DFT results

According to optB88-vdW//rev-vdW-DF2, BH₂F* → BH₂* + F* on Mo(111) (remark: not checked against measurements) has a ΔEr (each adsorbed species calculated separately) of -0.62 eV.

At the r²SCAN level, the fcc Ag/fcc Ir (111) interface (listed from the bottom up, matched at 12:13 surface cells, strained by up to 1.3%, each crystal's close-packed rows turned from the last one's by 16°) (remark: an idealized interface) shows a σ_Bader(Ag, bottom) of 1.0 e/nm² and an areal Bader charge density of the top Ir of -1.0 e/nm².

At the r2SCAN+rVV10 level, a 2-atom Co cluster on TiN(111) terminated by a complete NH layer at the positions of the next N layer (unreacted with the surface) (remark: this method missed its lab check; rests on an intact structure that is metastable against reacting with the surface; an idealized termination) shows an energy of the heaped or upright form less the flat-lying form of 1.22 eV.

At the LDA level, wurtzite AlN doped with 33.3% Gd on the cation sites ((0001) film at +3% biaxial strain, one quasi-random Al32Gd16N48 cell, lowest unconstrained path found for polarization reversal in 48 formula units) (remark: not checked against measurements) shows an energy barrier for polarization reversal of 36.9 meV per formula unit.

According to RPBE//rev-vdW-DF2, the Co(CH₃N(CH₂)CH₂CH₂N(CH₃)CH₃)Cl₂ adsorbate on the Si-terminated CoSi₂(111) slab (remark: the same calculation in rev-vdW-DF2 missed its lab check) has a formation energy referenced to solid Co and gas-phase CH₄, NH₃, HCl and H₂ of 6.98 eV.

According to ωB97X-D3(BJ), gaseous SbMe2⁺ (singlet, cation of: dimethylantimony) has a zero point energy (ZPE) of 1.950 eV.

According to r2SCAN+rVV10 on rescaled rev-vdW-DF2 geometries, Ti in place of one Rh atom 4.3 Å below the Rh(111) surface (remark: the same calculation in rev-vdW-DF2 missed its lab check on pure metals; the slab may have a lower magnetic state) has a Ti-for-Rh substitution energy vs. solid titanium and rhodium of -2.54 eV.

At the r²SCAN level, the point defect Pᵢ in rutile SnO₂ (remark: this charge state isn't settled) shows a Q_Bader(P), q = +5 of 3.86 e and a Q_Bader(P), q = +3 of 2.84 e.

At the HSE06 level, interstitial O in wurtzite GaN in P63mc (in its lowest form at each charge) (remark: not checked against measurements) shows a hydrostatic strain-induced shift in formation energy for charge state q = -2 at ΔV/V = -1.5%, with EF at the valence band maximum of 202 meV, a hydrostatic strain-induced shift in formation energy for charge state q = -2 at ΔV/V = +1.5%, with EF at the valence band maximum of -200 meV, a change in defect formation energy at -2% biaxial strain in the (001) plane for charge state -2, with the Fermi level at the VBM of 240 meV, a change in defect formation energy at +2% biaxial strain in the (001) plane for charge state -2, with the Fermi level at the VBM of -548 meV, a formation energy at -1% strain under [100] uniaxial stress relative to the unstrained crystal, charge state -2, energetically most favourable orientation, Fermi level at the valence band maximum of -33 meV and a formation energy at +1% strain under [100] uniaxial stress relative to the unstrained crystal, charge state -2, energetically most favourable orientation, Fermi level at the valence band maximum of -119 meV.

At the optB88-vdW//rev-vdW-DF2 level, TiI₄* → TiI₃* + I* on the Si/Ti-terminated C54-TiSi₂(131) surface (lattice parameters a < b < c) (remark: the same calculation in rev-vdW-DF2 missed its lab check; the saddle has no imaginary mode on a rigid slab; it probably has a faster way to split) shows an activation barrier relative to the adsorbed reactant of 0.01 eV and a transition-state energy referenced to the vapor-phase reactant of -3.94 eV.

According to ωB97M-V//ωB97X-D3(BJ), the gas-phase dissociation ZnCl(Me-amd)⁻ → ZnCl⁻ + Me-amd (Me-amd: N,N'-dimethylacetamidinato) (remark: not checked against measurements) has an E_diss at 0 K of 1.63 eV.

According to optB88-vdW//rev-vdW-DF2, CH₂NH adsorbed on Ru/Si-terminated CsCl-type RuSi(110) (remark: the same calculation in rev-vdW-DF2 missed its lab check) has an adsorption energy E_ads (negative = bound) of -1.19 eV and an E_f [CH₄(g)/NH₃(g)/H₂(g) reference] of 1.16 eV.